1. RaMg2S2O [Immm]: DFT-PBEsol incompressibility 63 GPa
2. lithium scandium tin oxide LiScSn2O6 [R3], -2.4% [0001] uniaxial strain: DFT-r2SCAN average volume per atom 11.3 Å^3/atom
3. BaRaCaSeO6 [F-43m]: r²SCAN+D3(BJ) average volume per atom 14.0 Å^3/atom
4. K2Tl2SeS3 [Fmm2]: DFT-PBEsol electron effective mass 0.27 mₑ